Simulation summary

SnPbS₂ [P4/mmm], (110) surface, slab thickness = 8.8 Å
functional: DFT-PBEsol
ionization energy: 3.82 eV

Na3As-type rubidium antimonide
functional: revPBE+D3(BJ)
calculated band gap: 0.27 eV
lab value: Rb3Sb (cubic): band gap = 1.0 eV (p-type photocathode)

ordered MoTe₀.₅S₁.₅, two-dimensional crystal
functional: SCAN
CBM depth below vacuum: 4.00 eV

Ta₃NbS₇Se [P3m1], neutral sulfur vacancy (site 7 of 7), supercell size: 36 atoms, reference: pure elements
functional: PBE+D3(BJ)
defect formation energy: 2.69 eV

WPBr [R3m], sheet, 3 layers
functional: PBE+D3(BJ)
cleavage energy Ecl: 1.21 J m⁻²

HfTiN₂Cl₂ [P2₁/m]
functional: GLLB-SC
calculated band gap: 2.29 eV

Li₂AlGaTe₄ [I4̄]
functional: DFT (LDA)
calculated band gap: 1.61 eV

Sc2Sb2SeTe5 [Cm]
functional: DFT-PBEsol
enthalpy of formation: -0.61 eV per atom

TiVC₂ [R3̄m]
functional: SevenNet-l3i5 (machine-learned potential)
average volume per atom: 9.6 Å3/atom

ordered In₀.₅Ga₀.₅P [R3̄m], (112̄0) surface, slab thickness = 7.6 Å
functional: DFT-PBE
E_surf: 0.43 J m⁻²

Sn2GeSiO8 [P2/m], neutral Si-on-Ge antisite, 48-atom cell, from the pure elements
functional: DFT-PBEsol
remark: doubtful
defect formation energy: -2.62 eV

TaNbAsP [Imm2]
functional: DFT-PBEsol
lattice parameter a: 3.346 Å
b-axis length: 3.404 Å
unit-cell parameter c: 11.44 Å

W₃Ge₂Si₄ [C2/m]
functional: RPBE
remark: doubtful: it includes the strain energy of another functional's geometry
enthalpy of formation: -0.14 eV per atom

Sb4AsTe4Br, neutral Sb vacancy (site 4 of 4) in a sheet, 20-atom cell
functional: DFT-PBEsol
distance between the outermost atomic planes: 7.516 Å
average outward displacement of the defect's nearest neighbors: -0.347 Å
largest displacement of a host atom: 2.097 Å

AgCl (silver chloride) [P6₃mc], (101̄0) surface, slab thickness = 7.3 Å
functional: DFT-PBE
remark: doubtful: it includes the strain energy of another functional's geometry
E_surf: 0.12 J m⁻²

MnP-type palladium monosilicide [Pnma], (001) surface, slab thickness = 15.4 Å
functional: DFT-PBEsol
work function: 4.70 eV